We ran EAM (force field) on hcp ruthenium (space group #194) (at 8 GPa) and found that its lowest optical phonon at the zone centre (negative if imaginary) is 146.9 cm⁻¹.
When YSc2InN4 (space group P1) is calculated with PET-OMat-S (machine-learned potential), the lowest optical phonon at the zone centre (negative if imaginary) is 121.7 cm⁻¹.
We ran PET-OMat-S (machine-learned potential) on Ni3PtFe4 (space group #123) and found that its lowest optical phonon at the zone centre (negative if imaginary) is 113.4 cm⁻¹.
When nickeline (nickel arsenide) (at 2.5 GPa) is calculated with GGA-PBE, the lowest optical phonon at the zone centre (negative if imaginary) is 113.7 cm⁻¹.
We ran PET-MAD-S 1.6 (machine-learned potential) on ScYAl2N4 (space group P2/m) and found that its lowest optical phonon at the zone centre (negative if imaginary) is 139.0 cm⁻¹.
When Pt2CuAl (space group P4/mmm) (+1.2% uniaxial strain along [001]) is calculated with MACE-MPA-0 (machine-learned potential), the lowest optical phonon at the zone centre (negative if imaginary) is 97.48 cm⁻¹.
We ran GGA-PBEsol on BiKF4 (space group #166) and found that its lowest optical phonon at the zone centre (negative if imaginary) is 69.19 cm⁻¹.
We ran PBE+D3(BJ) on antimony telluride (space group #166) and found that its lowest optical phonon at the zone centre (negative if imaginary) is 52.22 cm⁻¹.
When Hf2N2S (space group #194) (-3% biaxial strain in the (0001) plane) is calculated with PET-OMat-S (machine-learned potential), the lowest optical phonon at the zone centre (negative if imaginary) is 53.21 cm⁻¹.
When Al2Cu (space group I4/mmm) (at 9 GPa) is calculated with SevenNet-l3i5 (machine-learned potential), the lowest optical phonon at the zone centre (negative if imaginary) is 183.4 cm⁻¹.
We ran GGA-PBEsol on TiSi (space group Cmmm) and found that its lowest optical phonon at the zone centre (negative if imaginary) is 147.4 cm⁻¹.
We ran SevenNet-0 (machine-learned potential) on Al2GaP2As (space group #8) and found that its lowest optical phonon at the zone centre (negative if imaginary) is 68.80 cm⁻¹.
We ran GGA-PBEsol on a two-dimensional crystal of bismuth chloride and found that its lowest optical phonon at the zone centre (negative if imaginary) is 37.12 cm⁻¹.
We ran AM05 on CaHfO3 (space group Pm-3m) (on the lattice of SrHfO3) and found that its lowest optical phonon at the zone centre (negative if imaginary) is -160.7 cm⁻¹.
When K3NaH4 (space group #47) is calculated with PET-OMat-S (machine-learned potential), the lowest optical phonon at the zone centre (negative if imaginary) is -113.8 cm⁻¹.
When Pb3Si (space group P63mc) is calculated with GGA-PBE, the lowest optical phonon at the zone centre (negative if imaginary) is 14.13 cm⁻¹.
When zincblende aluminum antimonide (+1.5% biaxial strain in the (111) plane) is calculated with GGA-PBEsol, the lowest optical phonon at the zone centre (negative if imaginary) is 302.5 cm⁻¹.
When NiIrMn6N2 (space group #123) is calculated with GGA-PBE, the lowest optical phonon at the zone centre (negative if imaginary) is -87.44 cm⁻¹.
When Ge3C (space group #115) is calculated with PET-OMAD-S (machine-learned potential), the lowest optical phonon at the zone centre (negative if imaginary) is 118.1 cm⁻¹.
When wurtzite indium antimonide (+1.5% uniaxial strain along [1-100]) is calculated with DFT-LDA (remark: doubtful: differences from other cells or methods may come from unequal k-meshes, smearings or other settings), the lowest optical phonon at the zone centre (negative if imaginary) is 29.19 cm⁻¹.
We ran DFT-LDA on ThCr2Si2-type Pd2LaAs2 (+2% biaxial strain in the (001) plane) and found that its lowest optical phonon at the zone centre (negative if imaginary) is -27.06 cm⁻¹.
We ran MACE-MPA-0 (machine-learned potential) on Cu4GeSiO8 (space group #82) and found that its lowest optical phonon at the zone centre (negative if imaginary) is 75.89 cm⁻¹.
We ran optB88-vdW on Sn3WTe8 (space group #187) and found that its lowest optical phonon at the zone centre (negative if imaginary) is -29.69 cm⁻¹.
We ran PET-OMat-S (machine-learned potential) on Ti3W3SiGe2 (space group P-62m) and found that its lowest optical phonon at the zone centre (negative if imaginary) is 119.0 cm⁻¹.